Calculated properties

orthorhombic Al1 Y2 Zn2 (No. 71) | DFT-r2SCAN | interband part of Im ε(ω) at a photon energy of 3 eV: 7.8 | interband part of Im ε(ω) at a photon energy of 5 eV: 7.5
Ba3Pd2Bi4 (C2/m) | r²SCAN+rVV10 | interband part of Im ε(ω) at a photon energy of 3 eV: 10 | interband part of Im ε(ω) at a photon energy of 5 eV: 7.3
Rh2CrGa (P4/mmm) | DFT-r2SCAN | interband part of Im ε(ω) at a photon energy of 3 eV: 15 | interband part of Im ε(ω) at a photon energy of 5 eV: 9.3
tetragonal La5 Sn1 Te4 (No. 87) | r²SCAN+rVV10 | interband part of Im ε(ω) at a photon energy of 0.5 eV: 9.0 | interband part of Im ε(ω) at a photon energy of 0.75 eV: 2.6 | interband part of Im ε(ω) at a photon energy of 1 eV: 1.4 | interband part of Im ε(ω) at a photon energy of 1.25 eV: 2.2 | interband part of Im ε(ω) at a photon energy of 1.5 eV: 6.1 | interband part of Im ε(ω) at a photon energy of 2 eV: 7.3
B2 MnNi (No. 221) | DFT-r2SCAN | interband part of Im ε(ω) at a photon energy of 0.5 eV: 22 | interband part of Im ε(ω) at a photon energy of 0.75 eV: 4.1 | interband part of Im ε(ω) at a photon energy of 1 eV: 5.8 | interband part of Im ε(ω) at a photon energy of 1.25 eV: 9.6 | interband part of Im ε(ω) at a photon energy of 1.5 eV: 16 | interband part of Im ε(ω) at a photon energy of 2 eV: 14
tetragonal La1 Ni1 P2 Rh1 (No. 129) | DFT-r2SCAN | interband part of Im ε(ω) at a photon energy of 3 eV: 15 | interband part of Im ε(ω) at a photon energy of 5 eV: 11
hexagonal S2 Sn1 Ta1 (No. 194) | DFT-r2SCAN | interband part of Im ε(ω) at a photon energy of 3 eV: 9.3 | interband part of Im ε(ω) at a photon energy of 5 eV: 9.2
tetragonal Ca2 Rh4 Sb3 Sn1 (No. 115) | DFT-r2SCAN | interband part of Im ε(ω) at a photon energy of 3 eV: 7.2 | interband part of Im ε(ω) at a photon energy of 5 eV: 6.5
CaMgAg (Cmcm) | DFT-r2SCAN | interband part of Im ε(ω) at a photon energy of 0.5 eV: 78 | interband part of Im ε(ω) at a photon energy of 0.75 eV: 43 | interband part of Im ε(ω) at a photon energy of 1 eV: 27 | interband part of Im ε(ω) at a photon energy of 1.25 eV: 20 | interband part of Im ε(ω) at a photon energy of 1.5 eV: 16 | interband part of Im ε(ω) at a photon energy of 2 eV: 7.9
hexagonal Cu6 Ga1 Pd1 (No. 187) | DFT-r2SCAN | interband part of Im ε(ω) at a photon energy of 3 eV: 8.3 | interband part of Im ε(ω) at a photon energy of 5 eV: 5.7
Hf3AlO (Cmcm) | DFT-r2SCAN | interband part of Im ε(ω) at a photon energy of 0.5 eV: 45 | interband part of Im ε(ω) at a photon energy of 0.75 eV: 39 | interband part of Im ε(ω) at a photon energy of 1 eV: 29 | interband part of Im ε(ω) at a photon energy of 1.25 eV: 22 | interband part of Im ε(ω) at a photon energy of 1.5 eV: 18 | interband part of Im ε(ω) at a photon energy of 2 eV: 16
hexagonal Au1 C2 P1 Ta4 (No. 187) | DFT-r2SCAN | interband part of Im ε(ω) at a photon energy of 3 eV: 14 | interband part of Im ε(ω) at a photon energy of 5 eV: 11
rhombohedral Cu2 Ni1 P1 (No. 160) | DFT-r2SCAN | interband part of Im ε(ω) at a photon energy of 3 eV: 9.4 | interband part of Im ε(ω) at a photon energy of 5 eV: 7.4
tetragonal Mg4 Pt5 Y1 (No. 123) | DFT-r2SCAN | interband part of Im ε(ω) at a photon energy of 3 eV: 7.2 | interband part of Im ε(ω) at a photon energy of 5 eV: 5.9
Zr2SnN (P63/mmc) | DFT-r2SCAN | interband part of Im ε(ω) at a photon energy of 0.5 eV: 42 | interband part of Im ε(ω) at a photon energy of 0.75 eV: 43 | interband part of Im ε(ω) at a photon energy of 1 eV: 39 | interband part of Im ε(ω) at a photon energy of 1.25 eV: 20 | interband part of Im ε(ω) at a photon energy of 1.5 eV: 16 | interband part of Im ε(ω) at a photon energy of 2 eV: 19
monoclinic S5 Sc5 Se1 (No. 12) | DFT-r2SCAN | interband part of Im ε(ω) at a photon energy of 0.5 eV: 26 | interband part of Im ε(ω) at a photon energy of 0.75 eV: 18 | interband part of Im ε(ω) at a photon energy of 1 eV: 6.5 | interband part of Im ε(ω) at a photon energy of 1.25 eV: 3.6 | interband part of Im ε(ω) at a photon energy of 1.5 eV: 2.4 | interband part of Im ε(ω) at a photon energy of 2 eV: 1.4
monoclinic Al1 Ca2 Ge2 (No. 12) | DFT-r2SCAN | interband part of Im ε(ω) at a photon energy of 3 eV: 20 | interband part of Im ε(ω) at a photon energy of 5 eV: 6.6
Ca2Al3Ge (R-3m) | DFT-r2SCAN | interband part of Im ε(ω) at a photon energy of 3 eV: 16 | interband part of Im ε(ω) at a photon energy of 5 eV: 5.8
CaLaInGa (F-43m) | DFT-r2SCAN | interband part of Im ε(ω) at a photon energy of 0.5 eV: 14 | interband part of Im ε(ω) at a photon energy of 0.75 eV: 19 | interband part of Im ε(ω) at a photon energy of 1 eV: 16 | interband part of Im ε(ω) at a photon energy of 1.25 eV: 21 | interband part of Im ε(ω) at a photon energy of 1.5 eV: 23 | interband part of Im ε(ω) at a photon energy of 2 eV: 31
tetragonal Ga2 Ir2 La1 (No. 129) | DFT-r2SCAN | interband part of Im ε(ω) at a photon energy of 0.5 eV: 44 | interband part of Im ε(ω) at a photon energy of 0.75 eV: 38 | interband part of Im ε(ω) at a photon energy of 1 eV: 23 | interband part of Im ε(ω) at a photon energy of 1.25 eV: 22 | interband part of Im ε(ω) at a photon energy of 1.5 eV: 29 | interband part of Im ε(ω) at a photon energy of 2 eV: 22
Mg4Au3Bi (R-3m) | DFT-r2SCAN | interband part of Im ε(ω) at a photon energy of 0.5 eV: 71 | interband part of Im ε(ω) at a photon energy of 0.75 eV: 69 | interband part of Im ε(ω) at a photon energy of 1 eV: 56 | interband part of Im ε(ω) at a photon energy of 1.25 eV: 42 | interband part of Im ε(ω) at a photon energy of 1.5 eV: 27 | interband part of Im ε(ω) at a photon energy of 2 eV: 16
brownmillerite Ca₂MnAlO₅ | r²SCAN+U | interband part of Im ε(ω) at a photon energy of 3 eV: 0.51 | interband part of Im ε(ω) at a photon energy of 5 eV: 1.3
tetragonal Cu1 Ni1 Rh4 (No. 123) | DFT-r2SCAN | interband part of Im ε(ω) at a photon energy of 0.5 eV: 182 | interband part of Im ε(ω) at a photon energy of 0.75 eV: 106 | interband part of Im ε(ω) at a photon energy of 1 eV: 76 | interband part of Im ε(ω) at a photon energy of 1.25 eV: 53 | interband part of Im ε(ω) at a photon energy of 1.5 eV: 40 | interband part of Im ε(ω) at a photon energy of 2 eV: 27
tetragonal Bi4 Sn1 Sr2 (No. 139) | r²SCAN+rVV10 | interband part of Im ε(ω) at a photon energy of 3 eV: 3.7 | interband part of Im ε(ω) at a photon energy of 5 eV: 5.2
tetragonal Ga4 Nb1 Ni5 (No. 123) | DFT-r2SCAN | interband part of Im ε(ω) at a photon energy of 0.5 eV: 53 | interband part of Im ε(ω) at a photon energy of 0.75 eV: 26 | interband part of Im ε(ω) at a photon energy of 1 eV: 14 | interband part of Im ε(ω) at a photon energy of 1.25 eV: 10 | interband part of Im ε(ω) at a photon energy of 1.5 eV: 11 | interband part of Im ε(ω) at a photon energy of 2 eV: 11
Mg2RuIrSn4 (Amm2) | DFT-r2SCAN | interband part of Im ε(ω) at a photon energy of 0.5 eV: 60 | interband part of Im ε(ω) at a photon energy of 0.75 eV: 33 | interband part of Im ε(ω) at a photon energy of 1 eV: 17 | interband part of Im ε(ω) at a photon energy of 1.25 eV: 13 | interband part of Im ε(ω) at a photon energy of 1.5 eV: 14 | interband part of Im ε(ω) at a photon energy of 2 eV: 19
Zr2GaAl5 (Pbam) | DFT-r2SCAN | interband part of Im ε(ω) at a photon energy of 0.5 eV: 49 | interband part of Im ε(ω) at a photon energy of 0.75 eV: 34 | interband part of Im ε(ω) at a photon energy of 1 eV: 21 | interband part of Im ε(ω) at a photon energy of 1.25 eV: 17 | interband part of Im ε(ω) at a photon energy of 1.5 eV: 13 | interband part of Im ε(ω) at a photon energy of 2 eV: 12
hexagonal C2 In1 Sb1 Sc4 (No. 187) | DFT-r2SCAN | interband part of Im ε(ω) at a photon energy of 0.5 eV: 18 | interband part of Im ε(ω) at a photon energy of 0.75 eV: 35 | interband part of Im ε(ω) at a photon energy of 1 eV: 31 | interband part of Im ε(ω) at a photon energy of 1.25 eV: 19 | interband part of Im ε(ω) at a photon energy of 1.5 eV: 15 | interband part of Im ε(ω) at a photon energy of 2 eV: 12
monoclinic In1 Pd1 Te4 (No. 12) | r²SCAN+rVV10 | interband part of Im ε(ω) at a photon energy of 3 eV: 11 | interband part of Im ε(ω) at a photon energy of 5 eV: 5.1
rhombohedral Mg1 Rh4 Sb2 Y1 (No. 166) | DFT-r2SCAN | interband part of Im ε(ω) at a photon energy of 3 eV: 10 | interband part of Im ε(ω) at a photon energy of 5 eV: 7.2
monoclinic Mo5 Sc1 (No. 12) | DFT-r2SCAN | interband part of Im ε(ω) at a photon energy of 3 eV: 24 | interband part of Im ε(ω) at a photon energy of 5 eV: 16
Ba3Zn2Sn3 (Cmcm) | DFT-r2SCAN | interband part of Im ε(ω) at a photon energy of 3 eV: 15 | interband part of Im ε(ω) at a photon energy of 5 eV: 5.5